Q: What does evGW0@r2SCAN give for Mg5SSeTe3 in R3m (+1.6% uniaxial strain along [0001])?
A: The theoretical E$_{g}$ is 3.13 eV.

Q: What does DFT (LDA) give for BaSrSe2O6 in R-3?
A: The theoretical E$_{g}$ is 3.84 eV.

Q: What does M06-SX give for Ga$_{2}$Ca$_{2}$Se$_{5}$ in P$\bar{3}$m1, trigonal?
A: The theoretical E$_{g}$ is 1.18 eV.

Task: estimate the DD-r2SCANH result for Li$_{2}$NaBrI$_{2}$ in I4/mmm, tetragonal (at 3 gigapascals).
Answer: theoretical E$_{g}$ 6.77 eV

Task: estimate the HSEsol result for Pt8NiPd in P4/m (-1.6% biaxial strain in the (001) plane).
Answer: theoretical E$_{g}$ 0.00 eV

Task: estimate the hybrid DFT (HSE06) result for Be3MgTe4 in P-43m.
Answer: theoretical E$_{g}$ 2.81 eV

Q: What does HSEsol give for CuIrCa$_{2}$C in P4/mmm, tetragonal?
A: The theoretical E$_{g}$ is 0.00 eV.

Q: What does r2SCAN+rVV10 give for Ni$_{2}$RuCa$_{2}$ in Immm, orthorhombic?
A: The theoretical E$_{g}$ is 0.00 eV.

Task: estimate the hybrid DFT (HSE06) result for Ta4WNb in P4/mmm.
Answer: theoretical E$_{g}$ 0.00 eV

Q: What does DFT (r2SCAN) give for LuNaCs$_{2}$Br$_{6}$ in Fm$\bar{3}$m, cubic (in the unit cell of Cs$_{2}$NaLuCl$_{6}$)?
A: The theoretical E$_{g}$ is 4.91 eV.

Q: What does MGGAC give for TlCs$_{4}$I$_{4}$Cl in I4, tetragonal (-1.6% uniaxial strain parallel to [100])?
A: The theoretical E$_{g}$ is 4.39 eV.

Q: What does mBJ give for ZnHg$_{3}$STe$_{3}$ in R3m, rhombohedral ((11$\bar{2}$0)-plane biaxial strain: +2.4%)?
A: The theoretical E$_{g}$ is 0.55 eV.

Q: What does DFT-PBEsol give for pyrite-type GeN$_{2}$ (at 15 gigapascals)?
A: The theoretical E$_{g}$ is 2.90 eV.

Q: What does DFT-PBEsol give for Cu$_{2}$Au$_{2}$ZrScMg$_{2}$ in P$\bar{4}$m2, tetragonal?
A: The theoretical E$_{g}$ is 0.00 eV.

Task: estimate the hybrid DFT (HSE06) result for Ca2Cu2PAs in P-6m2 (-1.6% uniaxial strain along [1-100]) (remark: doubtful).
Answer: theoretical E$_{g}$ 0.46 eV

Task: estimate the HSE12s result for Si$_{2}$GeC in P$\bar{4}$m2, tetragonal.
Answer: theoretical E$_{g}$ 0.00 eV

Q: What does hybrid DFT (HSE06) give for Ag2VPO6 in C2/m (at 8 GPa)?
A: The theoretical E$_{g}$ is 3.14 eV.

Q: What does PBE0 give for B$_{2}$NP in R3m, rhombohedral ((10$\bar{1}$0)-plane biaxial strain: +4.5%)?
A: The theoretical E$_{g}$ is 1.36 eV.

Task: estimate the DSH result for K$_{6}$F$_{4}$BrCl in C2/m, monoclinic.
Answer: theoretical E$_{g}$ 9.02 eV

Task: estimate the r2SCAN+rVV10+SOC result for SrHfSe3 in P-1.
Answer: theoretical E$_{g}$ 0.64 eV

Task: estimate the HSE12s result for sodium metaborate in I$\bar{4}$2d, tetragonal.
Answer: theoretical E$_{g}$ 8.56 eV

Task: estimate the DFT-PBEsol result for Zr2CuH2 in I4/mmm.
Answer: theoretical E$_{g}$ 0.00 eV

Q: What does HSE12 give for ZnNiPtAg in I$\bar{4}$m2, tetragonal (in the unit cell of MgPtNiZn)?
A: The theoretical E$_{g}$ is 0.00 eV.

Q: What does v2-sregTM give for HfBaSb$_{2}$ in R$\bar{3}$m, rhombohedral?
A: The theoretical E$_{g}$ is 0.00 eV.

Q: What does HSEsol give for Y3B2 in R-3m (on the lattice of Y3C2)?
A: The theoretical E$_{g}$ is 0.00 eV.

Task: estimate the DFT (r2SCAN) result for Ti2NbTa3N6 in R3.
Answer: theoretical E$_{g}$ 0.00 eV

Task: estimate the DFT (r2SCAN) result for AlNb$_{3}$CN in P$\bar{3}$m1, trigonal.
Answer: theoretical E$_{g}$ 0.00 eV

Q: What does HISS give for monoclinic dicopper tin trisulfide (at 3 gigapascals)?
A: The theoretical E$_{g}$ is 1.47 eV.

Task: estimate the DFT-PBEsol result for Ti$_{3}$Zr$_{3}$Ge$_{2}$As in P$\bar{6}$2m, hexagonal (+2% (0001) biaxial strain, out-of-plane dimension fixed).
Answer: theoretical E$_{g}$ 0.00 eV

Q: What does TASK give for B3 beryllium sulfide (+1% uniaxial strain parallel to [110])?
A: The theoretical E$_{g}$ is 4.29 eV.
Experimentally, unstrained BeS (F-43m) has a band gap of 5.5 eV.

Task: estimate the hybrid DFT (HSE06) result for AlIn$_{4}$Sb$_{5}$ in R3m, rhombohedral.
Answer: theoretical E$_{g}$ 0.60 eV

Task: estimate the hybrid DFT (HSE06) result for scandium monogermanide in Cmcm, orthorhombic.
Answer: theoretical E$_{g}$ 0.00 eV